Calculated properties

## Nb₂BaO₆ (space group Pbam), Pb atom occupying a Nb lattice site, doped with 25% lead
r²SCAN results
max. atomic spin moment ms: 0.289 μB

## KH₃Cu₂S₂O₁₀ (space group C2/m)
GGA-PBEsol results
max. atomic spin moment ms: 0.649 μB